Simulation summary

Task: estimate the PBE result for the point defect Sb_{S} in orthorhombic Ag2S in Cmcm (substitution level 1/8).
Answer: lattice constant a 4.496 Å, lattice constant b 7.685 Å, lattice constant c 8.094 Å, mean distance from the doped site to its 5 nearest neighbours 2.720 Å and change in volume per atom 2.947 %